Formula; Symmetry; Case; Functional; Remark; Result; lab value
CdHgSSe; R3m; -; HSE06 hybrid DFT; -; computed band gap 0.84 eV; -
Fe3Ni2; C2/m; (110) surface, 3.7 Å film; DFT (PBE); -; work function 4.15 eV; -
MoReS4; Pm; 2D slab, thickness 1 layer; vdW-DF-cx; -; cleavage energy 0.52 J/m2; -
zinc-blende InSb; F-43m; (110) surface, 9.2 Å film; WC; -; electron affinity 3.70 eV; electron affinity = 4.59 eV (single crystal, (110) face, photoelectric threshold minus gap)
Cu2WP2Cl2; Fmm2; sheet, 1 layer; PBE0; doubtful; ionization potential 5.35 eV; -
B4AlAs5; Imm2; -; DFT (PBE); -; "density 4.717 g/cm³; mean distance to the nearest neighbour 2.130 Å; lattice constant a 3.510 Å; lattice constant b 17.78 Å; lattice constant c 5.020 Å; mean distance from As to its 3 nearest neighbours 2.132 Å"; -
Ba2ScTaO6; P4/mmm; neutral V_O (next to 2 Sc), 30-atom supercell, referenced to the pure elements; MACE-MPA-0+D3(BJ) (machine-learned potential); -; formation energy 5.59 eV; -
Si3C; P3m1; neutral Si_C (site 1 of 3), periodic cell with 36 atoms; DFT (PBE); -; "mean outward shift of the defect site's first shell of neighbours 0.305 Å; largest shift of a host atom 0.380 Å"; -
Sb2Te3; R-3m; 2D slab, thickness 1 layer; PBE+D3; -; computed smallest direct gap 0.967 eV; -
InAlO3; R32; neutral V_In, periodic cell with 40 atoms; DFT (PBEsol); -; "net spin moment of the cell 3 μB; largest spin moment on one atom 0.369 μB"; -
Sc3In2GaN6; C2/m; -; SevenNet-l3i5 (machine-learned potential); -; volume 11.8 Å³/atom; -
(1 0 0)-oriented PtNiAl2 surface; Pmn2_1; 4.1 Å thick; DFT (PBE); -; work function 4.70 eV; -
PbBrCl; -; 2D slab; HSE06 hybrid DFT; -; ionization potential 7.82 eV; -
Mg2CdZnO4; Pmm2; -; DFT (PBEsol); -; electron effective mass 0.24 m_e; -
3C-SiC; F-43m; (110) surface, 20.0 Å film, hydrogen-capped; DFT (PBE); -; electron affinity 3.53 eV; -
Mg2Cd2ZnTe5; Cm; -; DFT (PBEsol); -; "computed widest gap near the Fermi level 1.331 eV; computed gap between filled and empty levels 1.331 eV"; -
MoSeTe; P6_3mc; 2D slab, N = 2 layers; PBE+D3(BJ); -; cleavage energy 0.65 J/m2; -
Y2Ni2SiTe; R3m; Hf_Y (site 1 of 2), substituted fraction x = 1/8; DFT (PBEsol); doubtful: it includes the strain energy of another functional's geometry; substitution energy 0.59 eV; -
rock-salt TiN; -; Nb_Ti, Nb doping level: 6.25%; r2SCAN meta-GGA; -; "lattice constant a 4.252 Å; mean distance from the doped site to its 6 nearest neighbours 2.170 Å; change in volume per atom 0.859 %"; -
Sc2GaAlO6; R3; -; DFT (PBE); -; formation energy -2.91 eV/atom; -
(11-20)-oriented CdSiCTe surface; R3m; 3.9 Å thick; r2SCAN meta-GGA; -; electron affinity 3.89 eV; -
phase V Na2SO4; -; -; MACE-MPA-0 (machine-learned potential); -; formation energy -1.97 eV/atom; formation enthalpy = -1384.5 kJ/mol (298 K)
TaSi2; P3_212; -; DFT (PBE); -; "lattice constant a 4.808 Å; lattice constant c 6.595 Å"; -
Ti2ReB2; P4/mbm; neutral Re_Ti, periodic cell with 30 atoms; DFT (PBEsol); -; "mean outward shift of the defect site's first shell of neighbours -0.008 Å; largest shift of a host atom 0.024 Å"; -
Al3InN4; P-43m; -; PET-OMat-S+D3(BJ) (machine-learned potential); -; "transverse speed of sound in a polycrystal 4.690 km/s; elastic Debye temperature 686.3 K"; -
Pt2S2SeTe; Pm; Br_Se, substituted fraction x = 1/4; PBE+D3(BJ); -; "lattice constant a 4.760 Å; lattice constant b 3.759 Å; lattice constant c 6.526 Å; mean distance from the doped site to its 3 nearest neighbours 2.614 Å; change in volume per atom 1.129 %"; -
YLuO3; R32; neutral O vacancy (site 1 of 2), 30-atom cell, from the pure elements; DFT (PBE); -; formation energy 6.62 eV; -
TaNbO5; Cm; neutral Ta vacancy, 28-atom cell; r2SCAN meta-GGA; doubtful: the moment doesn't fit the electron count, so bands are partly filled on this k-mesh; "net spin moment of the cell 3.782 μB; largest spin moment on one atom 0.838 μB"; -
WSSe; -; Bi_Se in a sheet, Bi doping level: 25%; HSE06 hybrid DFT; doubtful; work function 4.54 eV; -
InGaO2; -; sheet; PBEsol+D3(BJ); doubtful; ionization potential 7.36 eV; -
Zr2Ti3Nb; P-6m2; -; optB88-vdW; doubtful: it includes the strain energy of another functional's geometry; formation energy 0.12 eV/atom; -
cubic Mg2Sn; -; Bi_Sn, substituted fraction x = 1/8; DFT (PBEsol); -; density of states within about 0.4 eV of the Fermi level 0.150 states/eV per atom; -